First-principles data

compound & symmetry & functional & result \\
\hline
CoNiAl$_{2}$ & I4/mmm, #139 & PBE & elastic tensor component C$_{13}$ 148.4 GPa; elastic tensor component C$_{33}$ 191.5 GPa; elastic tensor component C$_{44}$ 126.6 GPa; highest spin magnetic moment among all atomic sites 0.530 μB \\
GaAlAsP & Cm, #8 & r2SCAN & volume per atom 21.6 A^3/atom \\